Computed values

rhombohedral LaAlO3 in R-3c, vanadium (V, which isn't a vacancy) on Al's site by r2SCAN → vanadium Bader net charge at a total defect charge of +2 2.37 e, vanadium Bader net charge at a total defect charge of +1 2.19 e, vanadium Bader net charge at a total defect charge of 0 1.91 e, vanadium Bader net charge at a total defect charge of -1 1.57 e
amorphous 1:1:4 indium-gallium-zinc oxide, Zn atom (bonded to 4 O; 3.49 Å from the defect) at an O vacancy holding one H (charge +1; as H on metal; the missing O was bonded to 2 Ga and 2 Zn; nearest metals Ga at 1.8 Å, Ga at 1.9 Å, Zn at 2.5 Å, Zn at 2.7 Å and Zn at 3.3 Å) by LAK on r2SCAN geometries (remark: such values missed their lab check; a learned potential made the glass; includes a lasting rearrangement of the glass) → zinc-67 quadrupolar coupling C_Q 14.4 MHz
a-In-Si-O (In:Si = 14:1) containing an H_i defect, avg. over sites by r2SCAN (remark: a learned potential made the glass; not checked against measurements; the RPA puts such levels lower in energy) → charge transition level ε(+1/-1) below the CBM with the -1 state restricted to the hydride -1.54 eV
the reaction NbBr5* → NbBr4* + Br* on Si-terminated NbSi2(10-12) precovered with 5.2 I per nm², 1.53 nm² cell by harmonic transition-state theory on rev-vdW-DF2 (remark: this method missed its lab check on clean surfaces' barriers; an adsorbed state may be short-lived; the saddle has no imaginary mode on a rigid slab; the surface itself rearranges; the layer rearranges into a higher form than its reference, and a lower one may exist; may be too fast, as any rise to the separated fragments isn't counted) → log10 of the forward rate coefficient in s⁻¹ at 200 °C -1.7, log10 of the forward rate coefficient in s⁻¹ at 300 °C 0.4, log10 of the forward rate coefficient in s⁻¹ at 400 °C 1.9
thermal ALD of RuAl on Al/Ru-terminated RuAl(110) from RuCl4, then AlH3(N(CH3)3), doses: 10 Pa for 2 s then 100 Pa for 10 s, with 5 s purges by a mean-field microkinetic model on optB88-vdW//rev-vdW-DF2 (worse than guessing on published processes) (remark: this model missed its lab check; growth from the precursor alone may be false; some by-products' volatility is assumed; the cycles deposit an excess of the co-reactant's metal, off the film's composition, with solid C favoured; the co-reactant alone keeps depositing its own metal; not yet steady; the outcome rests on a by-product's vapour pressure, which is very unsure) → net growth per cycle (GPC) of Al at 200 °C 13000 atoms/nm², net growth per cycle (GPC) of Ru at 200 °C 2.2 atoms/nm²
a-GaZnO (Ga:Zn = 1:1), O atom (bonded to 2 Ga and 1 Zn at 1.84 to 1.96 Å), non-defective cell, melt-quench realization 6 by r2SCAN with semicore states (remark: such values missed their lab check; a learned potential made the glass) → C_Q(¹⁷O) 4.62 MHz
hydroxylated monoclinic ZrO2(-111), with 4.5 bridging OH per nm², band of the O-H stretch of OH bonded to Hf and two Zr (one mode per cell) at the reacting site after the step O-HfCl3* + H2O → O-HfCl2(OH)* + HCl (earlier: HfCl4 binds at O-H and loses Cl as HCl), 1.3 nm² cell by r2SCAN+rVV10 (remark: such values missed their lab check in r2SCAN+rVV10; the product may have lower forms) → harmonic normal-mode frequency 3731 1/cm, anharmonicity-corrected wavenumber (Morse model) 3545 1/cm, harmonic band position after H → D exchange 2714 1/cm
interstitial Sn in amorphous Cu50Zr50, initially placed in the largest voids and relaxed, averaged over sites by r2SCAN (remark: a learned potential made the glass) → Bader charge of Sn at the saddle point of the lowest-barrier hop -1.04 e, QTAIM atomic volume of Sn at the saddle point of the hop with the smallest migration barrier 25.7 Å3, m_Sn at the transition state (TS) of the lowest-barrier hop 0 μ_B, closest-atom distance from Sn at the transition state of the lowest-barrier diffusion hop 2.57 angstrom
cubic BAs, Al_i migration, path: the lowest for long-range travel, charge +3 by HSE06 (remark: not checked against measurements) → migration energy ΔEm 2.21 eV, volume of migration, defined as +∂Em/∂p 4.2 Å3, rate of change of the diffusion barrier with equibiaxial tensile strain in the (001) plane -58 meV/%, minimum strain derivative of the migration barrier over orientations, uniaxial stress along [110] (tensile strain positive) -59 meV/%, largest (most positive) strain coefficient of the migration energy among orientations, under uniaxial tension along [110] 2 meV/%
Mo(CO)6 adsorbed on the bare (111) facet of Al, coverage 0.91 × 10¹⁴ cm⁻², molecular state by r2SCAN+rVV10 (remark: at best metastable, as a reacted form is lower in r2SCAN+rVV10) → surface deformation energy 0.00 eV, deformation energy of the adsorbate 0.01 eV, interaction energy of the deformed adsorbate and surface -0.37 eV, E_ads,nl (nonlocal dispersion part of the adsorption energy) -0.29 eV
gaseous InBr3(SMe2), name: tribromo(dimethyl sulfide)indium by binary-encounter-Bethe (BEB) theory on G0W0 levels//ωB97X-D3(BJ) (remark: not checked against measurements) → electron energy at which the ionization cross section peaks 65 eV
amorphous 5:1:3 indium-gallium-zinc oxide, O atom (bonded to 3 In; 3.60 Å from the defect) at an O vacancy (charge 0; the missing O was bonded to 2 In, 1 Ga and 1 Zn; nearest metals In at 1.7 Å, In at 1.9 Å, Zn at 2.6 Å, Ga at 3.2 Å and Ga at 3.3 Å) by r2SCAN (remark: not checked against measurements; a learned potential made the glass; with the core hole its sign may differ) → ΔEB(O 1s, initial state) with respect to the pristine-film O average -0.35 eV, O 1s BE shift (initial state only, same atom, defective minus pristine) -0.25 eV
the reaction Al(CH2CHCH2)(CH3)* → Al(CH3)* + CH2CHCH2* on Al-terminated NiAl(100) by harmonic transition-state theory on optB88-vdW//rev-vdW-DF2 (remark: the same calculation in rev-vdW-DF2 missed its lab check on barriers) → log10 of the forward rate coefficient in s⁻¹ at 200 °C 11.4, log10 of the forward rate coefficient in s⁻¹ at 300 °C 11.6, log10 of the forward rate coefficient in s⁻¹ at 400 °C 11.7, lg(k_rev/s⁻¹) at 300 °C, site-normalised, unit coverages 2.1
4H-SiC, Ti_Si-Ge_Si pair, on a hexagonal Si lattice site and a quasi-cubic Si lattice site, respectively, total spin moment 0 μB in the 0 charge state and 1 μB in the -1 charge state by HSE06 (remark: the pair isn't bound at some charges; such values missed their lab check) → E_rel (q = 0, from the q = -1 geometry) 0.40 eV, Huang–Rhys factor S for relaxation in charge state 0 from the geometry of charge state -1 6.0, effective phonon frequency ħΩ for charge state 0 in the 0/-1 configuration coordinate diagram 59 meV, E_rel (q = -1, from the q = 0 geometry) 0.38 eV, Huang–Rhys factor S for relaxation in charge state -1 from the geometry of charge state 0 6.0, effective phonon frequency ħΩ for charge state -1 in the 0/-1 configuration coordinate diagram 55 meV
one Hf atom on free-standing monolayer 1T-HfSe2 with one Se vacancy in the upper face by HSE06+rVV10 on r2SCAN+rVV10 geometries (remark: the same calculation in r2SCAN+rVV10 missed its lab check; a site away from the opening is lower) → depth of the deepest binding site below the free-atom energy (positive if bound) 5.01 eV, energy of the most strongly bound site measured from the adatom state on the pristine sheet -0.51 eV
NH-terminated TiN(111) (1 ML of NH on the sites of the next N layer), Cl atom (in BCl2; bonded to B; accepting 2 H bonds from N; one of 2 alike) of the adsorbed product of the step N-H* + BCl3 → N-BCl2* + HCl, adsorbate coverage of 1.08 per nm² by PBEsol ΔSCF on r2SCAN+rVV10 geometries (remark: not checked against measurements; an idealized termination; the product may have lower forms; the hole is probably overscreened in this small cell) → Cl 2p3/2 binding energy shift relative to Cl bonded to B in gas-phase BCl3 (work function of the adsorbate-free surface added) -4.15 eV